We ran transition-state theory on rev-vdW-DF2//r2SCAN+rVV10 on the reaction MoO2Cl2 → MoO2Cl* + Cl* at a full inhibitor layer of acetylacetone (enol) (bound by Hacac → C5H7O2* + ½ H2; 3.4 per nm²) on TiN (100), bare (1.78 nm² supercell, gas pressure 10 Pa) (remark: not checked against measurements; with estimated vibrations) and found that its log10 k_r (reverse reaction, k_r in s⁻¹) at 400 °C is 3.1.

When the reaction MoCl5 → MoCl4* + Cl* at a full inhibitor layer of acetic acid (bound by AcOH → C2H3O* + O* + ½ H2; 3.9 per nm²) on bare Mo(110) (1.54 nm² cell, gas at 10 Pa) is calculated with transition-state theory on rev-vdW-DF2//r2SCAN+rVV10 (remark: not checked against measurements; from a constrained structure, not a true saddle; with estimated vibrations), the log10 k_r (reverse reaction, k_r in s⁻¹) at 400 °C is 7.3 and the log10 of the reactive sticking probability at 400 °C is -0.1.

We ran transition-state theory on ωB97M-V//r2SCAN+rVV10 on the reaction O-H* + Mo(NtBu)2(NMe2)2 → O-Mo(NtBu)2(NMe2)* + HNMe2 (Mo(NtBu)2(NMe2)2 = bis(tert-butylimido)bis(dimethylamido)molybdenum) at a full inhibitor layer of (dimethylamino)trimethylsilane (bound by SiMe3(NMe2) + H* → SiC3H9* + C2H7N; 2.7 per nm²), less one molecule per cell, on a-Al2O3 slab with 7.2 surface OH per nm² (1.11 nm² supercell, gas pressure 10 Pa) (remark: not checked against measurements; a surface atom is drawn up, over an unknown barrier; from a constrained structure, not a true saddle; one patch of a glass that a learned potential made; the slab has a lower form; the true top may be higher; with estimated vibrations) and found that its log10 k_r (reverse reaction, k_r in s⁻¹) at 250 °C is 7.3.

When the reaction SiH(NMe2)3 → Si(NMe2)3* + H* (SiH(NMe2)3 = tris(dimethylamino)silane) at a full inhibitor layer of aniline (bound by aniline → C6H6N* + ½ H2; 2.0 per nm²), less one molecule per cell, on clean (110) surface of tungsten (1.48 nm² supercell, gas pressure 10 Pa) is calculated with transition-state theory on optB88-vdW//r2SCAN+rVV10 (remark: not checked against measurements; from a constrained structure, not a true saddle; with estimated vibrations), the log10 k_r (reverse reaction, k_r in s⁻¹) at 250 °C is 9.8 and the log10 of the reactive sticking probability at 250 °C is 0.0.

We ran transition-state theory on optB88-vdW//r2SCAN+rVV10 on the reaction Mo(C6H6)2 → C12H11Mo* + H* (by C-H scission) on bare Ru(0001) (1.01 nm² cell, gas at 10 Pa) (remark: r2SCAN+rVV10 missed its lab check on sticking probabilities; crowded by its periodic images) and found that its log10 k_r (reverse reaction, k_r in s⁻¹) at 250 °C is 7.8.

We ran transition-state theory on r2SCAN+rVV10 on the reaction HfCp(NMe2)3 → C11H22HfN3* + H* (by C-H scission; HfCp(NMe2)3 = (cyclopentadienyl)tris(dimethylamido)hafnium) at a full inhibitor layer of butyl(dimethylamino)dimethylsilane (bound by SiMe2(nBu)(NMe2) → SiC8H20N* + ½ H2; 1.3 per nm²) on clean (111) surface of copper (1.48 nm² supercell, gas pressure 10 Pa) (remark: not checked against measurements; a product has no bond to the surface, and might desorb; with estimated vibrations) and found that its log10 k_r (reverse reaction, k_r in s⁻¹) at 250 °C is 12.6.

When the reaction O-H* + Ru(EtCp)2 → O-Ru(EtCp)* + EtCpH (Ru(EtCp)2 = bis(ethylcyclopentadienyl)ruthenium) at a full inhibitor layer of acetylacetone (enol) (bound by Hacac + OH* → C5H7O2* + H2O; 3.3 per nm²), less one molecule per cell, on a-HfO2 slab with 6.7 surface OH per nm² (1.19 nm² supercell, gas pressure 10 Pa) is calculated with transition-state theory on rev-vdW-DF2//r2SCAN+rVV10 (remark: not checked against measurements; a higher saddle may lie on the way; from a constrained structure, not a true saddle; one patch of a glass that a learned potential made; with estimated vibrations), the log10 k_r (reverse reaction, k_r in s⁻¹) at 250 °C is 8.0 and the log10 of the reactive sticking probability at 250 °C is -30.2.

We ran transition-state theory on ωB97M-V//r2SCAN+rVV10 on the reaction N-H* + MoO2Cl2 → N-MoO2Cl* + HCl at a full inhibitor layer of 1,2,4-triazole (bound by triazole + NH2* → C2H2N3* + NH3; 3.4 per nm²) on a-Si3N4 with 4.3 NH2/nm² and 4.3 NH/nm² (1.16 nm² supercell, gas pressure 10 Pa) (remark: not checked against measurements; its edge-sharing tetrahedra may be unusually reactive; one patch of a glass that a learned potential made; other bonds change too; the slab has a lower form; with estimated vibrations) and found that its log10 k_r (reverse reaction, k_r in s⁻¹) at 400 °C is 8.6, its activation energy from the local Arrhenius slope for gaseous product desorption at 400 °C is 0.62 eV and its lg(k_des/s⁻¹) for gaseous product desorption, T = 400 °C is 10.9.

We ran transition-state theory on HSE06-D3(BJ)//r2SCAN+rVV10 on the reaction MoH(C5H5)2* + H2 → MoH2(C5H5)2* + H* (with that H on an atom that held the fragment) on amorphous SiO2 with 4.1 OH per nm², carrying the product of O-H* + MoCp2H2 → O-MoH(C5H5)2* + H2 (1.45 nm² cell, gas at 10 Pa) (remark: not checked against measurements; a product has no bond to the surface, and might desorb; an approximate top, which may be no true saddle; one patch of a glass that a learned potential made; other bonds change too; the precursor's own reaction is doubtful; the slab has a lower form) and found that its log10 k_r (reverse reaction, k_r in s⁻¹) at 250 °C is -0.2.

When the reaction MoCp2H2 → MoH2(C5H5)* + C5H5* (MoCp2H2 = bis(cyclopentadienyl)dihydridomolybdenum) on clean (111) surface of platinum (1.07 nm² supercell, gas pressure 10 Pa) is calculated with transition-state theory on r2SCAN+rVV10 (remark: this method missed its lab check on sticking probabilities; a higher saddle may lie on the way; its electronic state is in doubt; the path was followed in a higher electronic state), the log10 k_r (reverse reaction, k_r in s⁻¹) at 250 °C is 2.8 and the log10 of the reactive sticking probability at 250 °C is 0.0.